Compound; System; Theory; Remark; Result
Si(100)(2×1) with two H atoms per dimer (one on each Si); "etch step (*Si)2(*SiH)SiF + HF(g) + H2O(g) → (*Si)(*SiH)SiF2 + *SiH + H2O(g) (HF breaking the Si-Si back bond, with H2O as the proton's relay; biaxially strained by +2%), 1.23 nm² cell"; r²SCAN+rVV10; -; change in outward dipole moment per cell after the reaction step and removal of any gaseous product, relative to the surface before the step -0.09 e Å
α-quartz SiO2(0001) at a coverage of 9.7 F nm⁻²; etch step (*O)2SiF2 + CF4(g) → (*O)SiF3 + *OCF3 (CF4 breaking the Si-O back bond), 1.44 nm² cell; r²SCAN+rVV10; -; "change in outward dipole moment per cell from the initial surface to the transition state 0.78 e Å; change Δp in the outward component of the cell's electric dipole moment from the starting surface to the final state with products adsorbed -0.05 e Å"
β-Si3N4(0001) with 6.0 NH2 and 6.0 NH per nm²; "etch step (*N)2(*NH)Ti(NH2) + HCl(g) → (*N)2(*NH)TiCl + NH3(g) (HCl replacing NH2; Ti in place of the reacting Si atom), 1.50 nm² cell"; r²SCAN+rVV10; -; change in outward dipole moment per cell after the reaction step and removal of any gaseous product, relative to the surface before the step -0.37 e Å
Si0.5Ge0.5(100)-(2×1), with one H on each dimer atom; etch step (*GeH)(*Si)2SiF + HF(g) + H2O(g) → (*GeH)(*Si)SiF2 + *SiH + H2O(g) (HF breaking the Si-Si back bond, with H2O as the proton's relay), at the Si that starts bonded to F at 1.62, Si at 2.35, Si at 2.36 and Ge at 2.46 Å, whose 2.36 Å bond breaks, 1.22 nm² cell; r²SCAN+rVV10; one random arrangement of the alloy; "change in outward dipole moment per cell from the initial surface to the transition state 0.21 e Å; Hirshfeld charge on the reacting F atom at the transition state -0.16 e; Hirshfeld charge on the reacting O atom at the transition state -0.08 e; change in outward dipole moment per cell after the reaction step and removal of any gaseous product, relative to the surface before the step -0.09 e Å"